Computed values

Task: estimate the PBEsol ΔSCF on r²SCAN+rVV10 geometries result for a surface Ru atom (bonded to H and 9 Ru; 1.2 Å below the adsorbate-free surface's top heavy atom) beside the adsorbed product of the step ZnEt2 → ZnEt* + Et* on (0001) face of ruthenium with 25% of its hcp hollows filled by oxygen in a 2×2 superstructure (at a coverage of 0.99/nm²) (remark: its lab check passed, but had no case like this; the product may have lower forms).
Answer: Ru 3d5/2 core-electron binding energy (CEBE) from EF on a scale anchored to one measured line 279.60 eV and ΔEB(Ru 3d5/2) relative to the substrate line -0.39 eV